CuSnSb2 in Cmmm by DFT (PBEsol) → softest optical mode frequency at q = 0 (negative if unstable) 62.09 1/cm
clausthalite (PbSe), (110) in-plane biaxial strain of +1.2% by PET-OMAD-S (machine-learned potential) → softest optical mode frequency at q = 0 (negative if unstable) 31.51 1/cm